* amorphous SiO2 with 4.1 OH per nm², reaction O-[C4H12NSi]* + Hf(OtBu)4 → O-Hf(OtBu)3* + [C4H12NSi]OtBu (Hf(OtBu)4 = tetrakis(tert-butoxo)hafnium) at a full inhibitor layer of bis(dimethylamino)dimethylsilane (bound by SiMe2(NMe2)2 + H* → SiC4H12N* + C2H7N; 2.1 per nm²), less one molecule per cell,, 1.45 nm² cell: optB88-vdW//r²SCAN+rVV10 (remark: not checked against measurements; crowded by its periodic images; from a constrained structure, not a true saddle; one patch of a glass that a learned potential made; the reference layer relaxed to a lower form; the slab has a lower form) activation barrier from the adsorbed state 1.96 eV